Calculated properties

compound, symmetry, system, functional, minimum interatomic distance r_min for Sc-Sc pairs [Å], minimum Sc–Al nearest-neighbor distance [Å], minimum interatomic distance r_min for Al-Al pairs [Å]
Al3Sc (scandium trialuminide), No. 221, "random distribution of Sc on the Al sublattice, Al-site fraction 8%, overall site fraction 5.8/100", GGA-PBEsol, 2.89, 2.79, 2.81